compound; symmetry; system; theory; remark; calculated energy band gap [eV]; lab value
orthorhombic intermetallic Ti₃MoIr₂(100) surface; Cmmm; thickness t = 4.4 Å; SG4; -; 0.00; -
ScNb2Si2; P4/mbm; (100) surface, 10.3 Å film; HISS; -; 0.00; -
HfZrSi2C4; P3m1; -; DFT (r2SCAN); -; 1.09; -
intermetallic PdSn; -; film, in (110) orientation,, with a thickness of about 10 Å; HISS; -; 0.00; -
orthorhombic InRhO₃ (indium rhodium oxide); Pnma; (001) facet, thickness t = 5.3 Å; hybrid DFT (HSE06); -; 1.88; -
monoclinic intermetallic In₃SnBi; C2/m; -; DFT-PBEsol; -; 0.00; -
BaAgBi; P63/mmc; (11-20) surface, 4.9 Å film; HSEsol; -; 1.26; -
Ga2Al3As5; Cm; (010) surface, 4.0 Å film; hybrid DFT (HSE06); -; 2.48; -
Ta2Co2AlSb; I-42d; -; DFT (r2SCAN); -; 1.11; -
orthorhombic intermetallic Au₂Al(110) surface; Cmc2₁; thickness t = 9.6 Å; DFT (r2SCAN); -; 0.00; bulk Au2Al (phase not stated): band gap = 0 eV (metallic, no gap)
monoclinic Ti₂V₃C₄ (titanium vanadium carbide); C2/m; (001) facet, thickness t = 19.0 Å; HISS; -; 0.00; -
tetragonal Ge1 La1 N1 Pd1(100) surface; P4/nmm; thickness t = 7.9 Å; hybrid DFT (HSE06); -; 0.00; -
HfZr4N; P-1; -; rev-vdW-DF2; -; 0.00; -
orthorhombic intermetallic NbWMo₄(010) surface; Cmm2; thickness t = 4.5 Å; HSE12s+SOC; -; 0.00; -
monoclinic Zr₂Ti₃Ge₄ (zirconium titanium germanide); P2₁/c; -; r2SCAN+SOC; -; 0.00; -
tetragonal intermetallic Fe₈Pt; I4/mmm; -; hybrid DFT (HSE06); -; 0.00; -
hexagonal RbY₂TlS₄ (rubidium yttrium thallium sulfide); P6̄m2; (112̄0) facet, thickness t = 4.0 Å; HISS; -; 4.09; -
tetragonal WMo₄Si₃ (tungsten molybdenum silicide); I4/mcm; -; hybrid DFT (HSE06); -; 0.00; -
orthorhombic Mg₂RhNiSb₂ (magnesium rhodium nickel antimonide); Ibam; -; DFT-PBEsol; -; 0.00; -
tetragonal ErTiGe (erbium titanium germanide); P4/nmm; -; PBEsol+DMFT; 4f levels left out; 0.00; -
orthorhombic As1 Co1 O4(110) surface; Imma; thickness t = 10.0 Å; hybrid DFT (HSE06); -; 3.63; -
trigonal Er₂O₂Se (erbium oxyselenide); P3̄m1; -; MS-PBEl; -; 0.00; -
intermetallic CoCu₄; -; film, in (0001) orientation,, parent-cubic {111} orientation, thickness of about 10 Å, with replacement of the outermost copper by ruthenium; LDA (VWN); -; 0.00; -
monoclinic Ga1 S3 Se1 Zr2; C2/m; -; DFT (r2SCAN); -; 0.00; -